Calculated properties

polar Pca2₁ HfO2 with cation-site fractions of 3.12% Mg and 6.25% Nb, σ = 0, Hf29Nb2MgO64 SQS (one configuration), homogeneous P reversal through Pbcm, O anions traversing the metal planes; DFT-PBEsol (remark: not checked against measurements); transition-state energy for polarization switching, relative to the initial polar state 160.3 meV per formula unit; relative energy of the reversed state (initial state = 0, dopants not redistributed) -1.6 meV per formula unit; spontaneous polarization P_s (half the switched charge along c) 68.2 μC/cm²
reactant-complex minimum on the gas-phase potential energy surface for the oxidative addition MoI4 + Si2H6 → Mo(SiH3)2I4, on the triplet surface; PW6B95-D3(BJ)//ωB97X-D3(BJ) (remark: not checked against measurements); H(298 K) − ΣH(free reactants, 298 K) -17.1 kJ mol⁻¹
GaAs(110) slab with a single H adsorbed on every top-layer As and a single OH on every top-layer Ga, band of the Ga-O stretch of OH bonded to Ga (6 modes per cell), 1.4 nm² per periodic cell; rev-vdW-DF2 (remark: not checked against measurements); surface-normal component of the infrared intensity per cell 91 km/mol
α-alumina, C(Al)-C(O), lowest formation energy configuration for each q; DFT-HSE06 (remark: not checked against measurements); lowest eigenvalue of the elastic dipole tensor in charge state -3, with the Fermi level at the VBM (positive for lattice expansion) 5.5 eV; P_2 (principal elastic dipole components ordered P_1 ≤ P_2 ≤ P_3, positive = expansive), q = -3, E_F = E_VBM 29.0 eV; P_1 in the -3 charge state for E_F = E_v (elastic dipole principal values ordered P_1 ≥ P_2 ≥ P_3, positive for dilatation of the crystal) 41.3 eV